Calculated properties

r2SCAN+rVV10 predicts that the NaSc₂S₃ (01-11) surface [P-3m1] has a surface energy γ of 0.87 J/m².
DFT (r2SCAN) gives KSc₂Te₄ [R-3m] a volume per atom of 35.9 A^3/atom.
hybrid DFT (HSE06) gives KAs₈O₁₂(AsF₆) [Pmmm] a volume per atom of 20.4 A^3/atom.
DFT (r2SCAN) predicts that HfGe2 [Fddd] has a 300 K resistivity of 8-nm-wide square nanowires calculated with the r²SCAN functional of 24.8 uOhm cm.
DFT (r2SCAN) predicts that LiCu₂VS₄ [P-42m] has a crystal density of 3.05 g/cm³, an energy above the convex hull of competing phases of -5 meV per atom and an atomization energy per atom of 4.14 eV per atom.
hybrid DFT (HSE06) predicts that Ac2O2(O2) [C2/m] (temperature: 300) has a lattice thermal conductivity along the most conductive direction at room temperature from the Boltzmann transport equation with HSE06 of 9.45 W/(m·K), a HSE06-BTE average κ_lat at room temperature with no isotope scattering of 8.06 W/(m·K), a HSE06-BTE ratio of four-phonon to total scattering for heat-conducting modes at room temperature of 6.5 %, a Λ at κ_cum/κL = 0.5 (HSE06 phonon BTE, 300 K) of 36.8 nm, a κL along a at room temperature (HSE06, BTE) of 9.16 W/(m·K) and a b-axis lattice thermal conductivity at room temperature (HSE06, phonon BTE) of 8.72 W/(m·K).
Boltzmann equation in r2SCAN, with Ga's mass set to 27 predicts that GaAl3O6 [R3] (temperature: 300, grain: 20, mass of: Ga, mass: 27.0) has a mean phonon thermal conductivity κph for 20 nm grains at room temperature from the Boltzmann transport equation with r2SCAN force constants and an altered mass for one atomic species of 9.82 W/(m·K).
hybrid DFT (HSE06) gives InSiPS [Pmn21] a smallest vertical energy difference, up to 5 eV, between the electron band and the next band near the conduction band edge in HSE06 of 0.22 eV and a limited density-of-states mass md for electrons with the HSE06 hybrid functional of 0.71 m₀.
DFT (r2SCAN) gives the (10-3) surface of Zn3Si2O7 [P21] a surface energy γ of 0.82 J/m².
Boltzmann equation in PET-MAD, on a structure that the potential relaxed and DFT didn't gives BaCo₂O₄ [P2₁/m] (temperature: 300) a fractional contribution of the wave-like channel to κph at room temperature from the BTE using a machine-learning potential (MLP) of 2.00 %, a Γ_4ph/Γ_total of heat-carrying modes (300 K, BTE, ML potential) of 4.0 %, a cutoff MFP giving half of the total lattice thermal conductivity at room temperature by the BTE with a machine-learned force field of 26.7 nm, an a-axis lattice thermal conductivity at room temperature (BTE, machine-learned potential) of 28.54 W/(m·K), a BTE-calculated LTC along the b axis at room temperature using a machine-learning force field (MLFF) of 31.61 W/(m·K) and a c-axis lattice thermal conductivity at room temperature from the Boltzmann transport equation with a machine-learned potential of 6.90 W/(m·K).
DFT (r2SCAN) predicts that MoTc₄BeSi₂ [I4/mcm] has a net spin moment of 0.00 μ_B/atom.
DFT-PBEsol predicts that Cu3Si [I4/mmm] has a bulk modulus of 167 GPa.
r2SCAN, for one domain at 0 K predicts that Be₂Ga₂O₅ [Ima2] has an absolute value of the piezoelectric charge constant d33 along the c axis of 1.9 pC/N.
r2SCAN+rVV10 gives Sc₂SbTe [R-3m] a bulk modulus of 70 GPa.
r2SCAN+rVV10 predicts that a (1 0 0) slab of TiTe₃ (titanium tritelluride) [P2₁/m] has a work function φ of 4.62 eV.
DFT (r2SCAN) gives Heusler ScAg₂In an E_form of -0.34 eV per atom.
DFT (r2SCAN) predicts that Ca₁₀Sc₂N₇ [P-3m1] has an E_form of -1.10 eV per atom.
DFT (r2SCAN) predicts that HfNbO₃N [P2₁] has a modulus of rigidity (G) of 110 GPa and a Young's modulus (Y) of 282 GPa.
Boltzmann equation in r2SCAN gives CeSiO₄ (cerium(IV) silicate) [I4₁/amd] (temperature: 300) a Tr(κL)/3 at room temperature from DFT (r2SCAN) and the Boltzmann transport equation of 11.20 W/(m·K), a minimum over directions of the r2SCAN lattice thermal conductivity (LTC) at room temperature of 10.3 W/(m·K), a lattice thermal conductivity anisotropy ratio κ_max/κ_min at room temperature (BTE, r2SCAN) of 1.26, a mean fractional phonon linewidth at room temperature from r²SCAN Boltzmann transport calculations of 1.17 % and a ratio of coherence conductivity κc to total lattice thermal conductivity κL at room temperature (BTE with the r2SCAN functional) of 3.01 %.
r2SCAN+U+rVV10 gives Cu(BF₄)F [P-1] a crystal density of 3.48 g/cm³ and an energy above the convex hull of competing phases of -39 meV per atom.
DFT (r2SCAN) gives Zn₄NiS₅ [C2] an E_form of -0.84 eV per atom.
r2SCAN+rVV10 gives LiZr₄Rh₄Cu₃Sn₄ [P-43m] a modulus of rigidity (G) of 43 GPa and a Young's modulus (Y) of 118 GPa.
r2SCANh gives Mg₃CdZn₄Si₆As₁₂S₂ [P1] a computed band-gap energy of 2.30 eV.
r2SCAN+U gives FeOsO₄ [I4₁md] a modulus of rigidity (G) of 94 GPa and a Young's modulus (Y) of 248 GPa.
DFT (r2SCAN) predicts that Ba₂YbAl₂O₆ [R-3m] has a modulus of rigidity (G) of 57 GPa and a Young's modulus (Y) of 144 GPa.
hybrid DFT (HSE06) gives GaAlSb2 [P-4m2] (temperature: 300) a HSE06 κph(300 K) along the crystallographic c axis from the Peierls–Boltzmann equation of 42.83 W/(m·K).
DFT (r2SCAN) gives Na₃Li₂SbO₅ [C2/m] an E_form of -1.83 eV per atom.
HSE06+D3 predicts that HfTaN3 [Pnma] has a net spin moment of 0.00 μ_B/atom.
DFT (r2SCAN) gives the MnFeSi₂ (1 1 0) surface [Fm-3m] a surface energy γ of 1.35 J/m².
hybrid DFT (HSE06) predicts that Hf₃SnO₈ [Immm] has a computed Eg (direct) of 4.48 eV.
DFT (r2SCAN) predicts that HfTi₃N₅ [C2/m] has a modulus of rigidity (G) of 165 GPa and a Young's modulus (Y) of 409 GPa.
DFT (r2SCAN) predicts that the Cu3Au-type PdCu₃ (1 1 1) surface has a work function φ of 4.78 eV.